DFT results

Formula; Case; Theory; Remark; Result
α-cristobalite SiO2(101) with 4.9 single silanols per nm²; "reaction O-WF5* + Me2NNH2 → O-WF4(NHNMe2)* + HF (co-reactant's ligand exchange; following O-H* + WF6 → O-WF5* + HF; the grafted W is bonded to one O of the surface), 1.63 nm² cell"; RPBE//r²SCAN+rVV10; not checked against measurements; "adsorption energy prior to reaction (negative values indicate binding) -0.49 eV; reaction energy after byproduct desorption, relative to the separated reactants 0.46 eV; ΔE_rxn from separated reactants to products still adsorbed on the surface 0.29 eV; energy required to desorb the gaseous product 0.16 eV"
hydrogen-terminated silicon (110) with one Si-H bond per top-layer atom; etch step (*Si)(*SiH)2Si• + CHF3(g) → (*Si)(*SiH)2SiF + CHF2(g) (the dangling bond taking F from CHF3), 1.25 nm² surface cell; r²SCAN+rVV10; not checked against measurements; "pre-reaction adsorption energy (negative = favorable) -0.18 eV; reaction energy ΔEr (free reactants → free products) -0.37 eV; E(adsorbed products) − E(separated reactants) -0.51 eV; E_des of the gaseous product 0.15 eV"
Ge(001)-(2×1):H surface, apart from the reacting sites; reaction GeH3C4H9(g) → GeH2C4H9* + H* (dissociative adsorption) at the two atoms of one dimer (bare Ge and bare Ge), 2.56 nm² surface cell; r²SCAN+rVV10; not checked against measurements; "adsorption energy prior to reaction, negative for binding -0.61 eV; energy of the product relative to the separated reactants -2.01 eV"
bare α-Al2O3(0001); reaction Zr(NMe2)4 → Zr(NMe2)3* + NMe2* (dissociative adsorption), 1.37 nm² supercell; RPBE//r²SCAN+rVV10; not checked against measurements; "adsorption energy prior to reaction (negative values indicate binding) -2.85 eV; reaction energy referenced to the separated reactants, for the most favourable site found -3.19 eV"
amorphous Si3N4 surface bearing 4.3 fluorine atoms and 4.3 NH groups per square nanometer; "etch step (*N)SiF3 + CHF3(g) → *N(CHF2) + SiF4(g) (CHF3 breaking the last Si-N back bond; once the site has reacted with 2 HF), scission of the 1.67 Å bond at the Si with starting bonds Si-F 1.57, 1.58, 1.58 Å and Si-N 1.67 Å, in-plane cell area 1.16 nm²"; RPBE//r²SCAN+rVV10; "not checked against measurements; one patch of a glass that a learned potential made; one site of one small amorphous model; the surface is metastable, as it has a lower form"; pre-reaction adsorption energy (negative = favorable) 0.11 eV
monoclinic HfO2(-111) ALD starting surface with 2.3 terminal hydroxyls and 2.3 bridging hydroxyls (OH) per nm²; "reaction O-AlMe(OiPr)* + H2O → O-Al(OH)(OiPr)* + CH4 (co-reactant's ligand exchange; following O-H* + AlMe2(OiPr) → O-AlMe(OiPr)* + CH4; the grafted Al is bonded to one O and one OH of the surface), 1.31 nm² surface cell"; r²SCAN+rVV10; not checked against measurements; "adsorption energy prior to reaction, negative for binding -1.41 eV; net reaction energy including product desorption, from separated reactants to separated products -1.45 eV; reaction energy to the adsorbed product state, referenced to the separated reactants, before desorption -1.75 eV; ΔE_des of the gaseous product 0.31 eV"
hydroxylated rutile-phase SnO2(110) bearing 4.7 terminal and 4.7 bridging OH groups per nm²; reaction O-H* + TiCl4 → O-TiCl3* + HCl (first ligand exchange), 1.29 nm² surface cell; rev-vdW-DF2//r²SCAN+rVV10; "not checked against measurements; sensitive to the slab's thickness"; "adsorption energy prior to reaction, negative for binding -0.62 eV; net reaction energy including product desorption, from separated reactants to separated products -0.24 eV; reaction energy to the adsorbed product state, referenced to the separated reactants, before desorption -0.33 eV"
β-PbF2 (111) surface; ligand transfer F* + Si(CH3)4 → CH3* + SiF(CH3)3, which hands CH3 to a top Pb atom (originally bonded to 7 F), 1.35 nm² surface cell; RPBE//r²SCAN+rVV10; not checked against measurements; "pre-reaction adsorption energy, negative for a bound state 0.48 eV; E_rxn for the most stable form of the surface found, isolated reactants to isolated products 2.48 eV"